Simulation summary

When SiH(NMe2)3 adsorbed on bare NiSi(010), in the setting Pnma, whose b is the shortest axis (molecular adsorption, coverage 0.89 nm⁻²) is calculated with vdW-DF2 (remark: not checked against measurements; the thin slab distorts; the surface is metastable, as it has a lower form; at best metastable, as a reacted form is lower in r2SCAN+rVV10), the energy of adsorption, negative when adsorption is favorable is -0.71 eV.
We ran B2GP-PLYP-D3(BJ)//ωB97X-D3(BJ) on the gas-phase dissociative ionization e⁻ + MeN=CH2 → H2CN + CH3⁺ + 2 e⁻ (parent molecule: N-methylmethanimine) (remark: this method's mean absolute error is over its lab check's limit) and found that its E_th (thermochemical, 0 K) is 12.79 eV.